| Crystal | Space group | System | Method | Remark | E_surf [J m⁻²] |
|---|---|---|---|---|---|
| Ag4Sn | I4/m | (101) surface, 10.6 Å film | SevenNet-l3i5 (machine-learned potential) | - | 0.7 |
| Ti3Sn2N5(100) surface | C2/m, No. 12 | 20.0 Å slab | DFT-PBEsol | - | -0.9 |
| RhPt3 | I4/mmm | (100) surface, 9.7 Å film | DFT-HSE06 | doubtful: it includes the strain energy of another functional's geometry | 2.2 |
| TaNiCu(11-20) surface | P-6m2, No. 187 | 6.2 Å slab | rMS-RPBEl | doubtful: it includes the strain energy of another functional's geometry | 2.6 |
| beta-UCdO4(010) surface | - | 3.5 Å slab | DFT-PBEsol | - | 0.4 |
| CaAgGe2(001) surface | Pnma, No. 62 | 11.1 Å slab | r2SCAN+SOC | doubtful: it includes the strain energy of another functional's geometry | 0.5 |
| Hf2ZrCN2(100) surface | Immm, No. 71 | 9.7 Å slab | r2SCAN+SOC | - | 3.2 |
| Cs2NH5(010) surface | Cm, No. 8 | 8.8 Å slab | PET-MAD-S 1.6+D3(BJ) (machine-learned potential) | - | 0.2 |
| Y5NiAu4(101) surface | P4/mmm, No. 123 | 13.8 Å slab | DFT-PBEsol | - | 1.3 |
| SrPtIn | P213 | (001) surface, 14.0 Å film | HISS | doubtful: it includes the strain energy of another functional's geometry | 0.8 |
| La8Ag2Al(110) surface | C2/m, No. 12 | 9.8 Å slab | HISS | doubtful: it includes the strain energy of another functional's geometry | 0.9 |
| RbK4CuSb2(11-20) surface | R-3m, No. 166 | 11.8 Å slab | DFT (LDA) | doubtful: it includes the strain energy of another functional's geometry | 0.4 |